Computed values

At the DFT-PBEsol level, the band of the symmetric N-H stretch of NH2 bonded to Si (one mode per cell) at the reacting site after the step N-H* + Hf(NMe2)4 → N-Hf(NMe2)3* + HNMe2 on β-Si3N4(10-10) with 4.5 NH2 and 4.5 NH per nm² (1.3 nm² cell) (remark: not checked against measurements; the product may have lower forms) shows an out-of-plane IR intensity per cell of 7.4 km/mol. At the DD-PBE0 on HSE06 geometries level, a Zr-on-Si substitution complexed with a Zr-on-Si substitution (Zr_Si–Zr_Si) in alpha-quartz silica (charge +1, spin 1/2, about C1 symmetry, nucleus: Zr with 4 O at 1.91 to 2.10 Å, part of the defect, 2.1 Å from the atom with the most spin) (remark: the isotropic part is numerically unsure by about 3 MHz; the isotropic part lacks core polarization) shows an isotropic hyperfine parameter a for zirconium-91 of 17.9 MHz. At the r2SCAN + T-matrix and Boltzmann transport level, a Pt-on-In substitution (Pt_In) in indium gallium zinc oxide in R3m (modeled as ordered, q = +1 defects at 1E20/cm³, no phonon scattering by electrons or holes) (remark: this method missed its lab check on dopants that give free carriers; the real, disordered material conducts heat much less well) shows a ⟨τ_ph-def⁻¹⟩ at 2 THz (mass difference only) of 10 ns⁻¹. At the HSE06 on r2SCAN geometries level, an O atom (bonded to 2 In, 1 Ga and 1 Zn; 3.75 Å from the defect) at interstitial H (charge -1; as a hydroxyl; nearest metals In at 2.5 Å, In at 2.6 Å, Ga at 2.6 Å, In at 2.6 Å and In at 2.8 Å) in amorphous 3:2:1 indium-gallium-zinc oxide (remark: such values missed their lab check; a learned potential made the glass; it may ionize in a larger cell; metals trap two of the electrons, and in HSE06 such forms are almost never as stable as charge +1; the sign means little, as η is near 1) shows a ¹⁷O NMR quadrupolar coupling parameter C_Q of 2.06 MHz. At the DD-PBE0 on HSE06 geometries level, a Cr-on-Ge substitution (Cr_Ge) in rutile germanium dioxide in P4₂/mnm (charge -1, spin 3/2, about D2h symmetry, nucleus: Ge with 6 O at 1.84 to 1.92 Å, 3.43 Å from the atom with the most spin, mean of 4 alike) shows a nuclear quadrupole coupling constant C_Q of ⁷³Ge of 24.8 MHz and a Voronoi spin population of the atom of 0.002 electrons. According to DFT-r2SCAN, Ru substitution for Al at the coincidence-lattice interface between RuAl(110) and O-terminated α-quartz SiO₂(0001) (1.26 nm² per antisite atom, 10:6 surface unit cells, rotation angle 0°, misfit strains of 1.1% and -1% taken up by SiO₂) (remark: not checked against measurements; an idealized interface, with no sites tried inside the SiO2; the partner has distorted; the host has moments that may be an artifact; the interface was relaxed in a higher electronic state) has an E_seg,min (from a substitutional site in bulk RuAl, negative if bound) of 0.01 eV. At the HSE06 on r2SCAN geometries level, BP (F-43m) with 6.25% of the B atoms replaced by Sn (2.7×10²¹ cm⁻³) (periodically repeated neutral dopants, lattice constants fixed at the undoped r2SCAN values, no SOC) (remark: not checked against measurements) shows a band velocity renormalization v/v_undoped at the Fermi surface (corrected for Brillouin-zone folding) of 1.01, a Bloch spectral weight of the unfolded band at the Fermi level E_F of 82 %, a tin admixture in the band at the Fermi energy of 9.9 % and a wavefunction weight of the undoped band on the replaced atom at k_F of 2.4 %. According to rev-vdW-DF2, the band of the C-H stretch of CH3 bonded to N (the 7th highest in wavenumber of 7 such; one mode per cell) at the reacting site after the step Ta(NMe2)5 → Ta(NMe2)4* + NMe2* on clean Ru(0001) surface (1.0 nm² per periodic cell) (remark: not checked against measurements; the product may have lower forms) has an out-of-plane IR intensity per cell of 0.2 km/mol. According to DFT-HSE06, a Mg-on-Zr substitution complexed with an interstitial H atom (Mg_Zr–Hᵢ) in m-zirconia (charge 0, spin 1/2, about C1 symmetry, nucleus: O with 2 Zr at 2.08 to 2.12 Å and 1 O at 2.35 Å, with the most spin) (remark: this charge is never the stable one) has an a_iso(¹⁷O) of -44.4 MHz, a ¹⁷O dipolar hyperfine coupling T (A∥ = a_iso + 2T) of -110 MHz, a ¹⁷O C_Q of -12.7 MHz, an asymmetry parameter of the electric-field-gradient (EFG) tensor of 0.26, a Voronoi spin population of the atom of 0.722 electrons and a site-projected net spin of s character (PAW sphere) of 0.011 electrons. According to rev-vdW-DF2, Cu_3 supported on non-terminated Ge(100) with a p(2×2) buckled-dimer structure (putative global minimum, unreacted with the surface) (remark: the same calculation in r2SCAN+rVV10 missed its lab check; an atom lies within the surface; may include a change of the surface itself; includes the cost of raising sunken adatoms to the surface) has a cluster binding energy per atom vs. separated adatoms on the surface (positive = bound) of -0.08 eV and a ΔE for detaching one adatom to infinite separation on the surface of -0.05 eV. At the DFT-r2SCAN level, BaF2 in Fm-3m (fluorite-type structure, in tension along [110], other stresses relaxed) shows a lateral strain normal to both the tensile axis and [001] at 1% elongation of -0.3 %, a lateral strain normal to both the tensile axis and [001] at 2.5% elongation of -0.7 %, a lateral strain normal to both the tensile axis and [001] at 5% elongation of -1.4 %, a lateral strain normal to both the tensile axis and [001] at 7.5% elongation of -2.1 %, a lateral strain normal to both the tensile axis and [001] at 10% elongation of -2.6 % and a lateral strain normal to both the tensile axis and [001] at 12.5% elongation of -3.2 %. At the harmonic transition-state theory on r2SCAN+rVV10//rev-vdW-DF2 level, the reaction Al(C2H5)3* → Al(C2H5)2* + C2H5* on Al-terminated θ-CuAl2(001) precovered with 2.2 Me-amd per nm² (1.83 nm² cell, Me-amd: N,N'-dimethylacetamidinate) (remark: the same calculation in rev-vdW-DF2 missed its lab check on clean surfaces' barriers; the surface itself rearranges; the layer has a lower arrangement that the search missed; the barrier may be too high, as the path starts above the reactants' lowest state; the saddle has no imaginary mode on a rigid slab; the layer rearranges into a higher form than its reference, and a lower one may exist; may be too fast, as any rise to the separated fragments isn't counted) shows a 200 °C forward rate constant, log10(k/s⁻¹) of 7.0, a 300 °C forward rate constant, log10(k/s⁻¹) of 7.6 and a 400 °C forward rate constant, log10(k/s⁻¹) of 8.1.